Computed values

[PET-OMat-S (machine-learned potential)] Pd3Pt2Si4 (space group P3m1), under 10 GPa: volume = 15 Å³/atom
[PET-OMAD-S (machine-learned potential)] Cr2Ir (space group Fd-3m), +1% equibiaxial strain in (001): volume = 12 Å³/atom
[r2SCAN+rVV10] α-Bi2O5Se (remark: doubtful: it includes the strain energy of another functional's geometry): formation energy = -1.3 eV/atom; vs measured: formation enthalpy = -884.5 kJ/mol (polycrystal, 298.15 K, decomposition equilibrium)
[DFT-PBEsol] Co8SiSn3Ti4 (space group R-3m): density of states within about 0.4 eV of the Fermi level = 0.597 states/eV per atom, largest spin moment on one atom = 1.032 μB
[DFT-PBEsol] Br2ClCs2Hg2I3 (space group Pm), [001] axis strained uniaxially by +1.6% (remark: doubtful): hole mass (harmonic mean over directions) = 2.075 m_e
[r2SCAN+D3(BJ)] Hf3TiS8 (space group R-3m): bulk modulus = 39 GPa
[DFT-PBEsol] LiO8P3 (space group C2/m) (remark: doubtful): mean electron effective mass = 0.81 m_e
[MACE-MPA-0 (machine-learned potential)] AgCo7 (space group P-6m2), [11-20] axis strained uniaxially by +1.2%: energy relative to the unstrained cell = 1.006 meV/atom, uniaxial stress, positive in tension = 2.223 GPa
[r2SCAN+rVV10] MoS8TiW2 (space group Pmm2): volume = 18 Å³/atom
[DFT-HSE06] WNb5Al2 (space group P-4m2): theoretical band gap = 0.0 eV
[DFT-PBEsol] Pt3Rb2S4 (space group Fmmm), -3% equibiaxial strain in (001), other strain components zero (remark: doubtful): hole mass (harmonic mean over directions) = 1.569 m_e
[DFT-r2SCAN] AlCo2Zr (space group Fm-3m): density of states within about 0.4 eV of the Fermi level = 0.419 states/eV per atom, spin polarisation near the Fermi level = 58.61 %, largest spin moment on one atom = 0.801 μB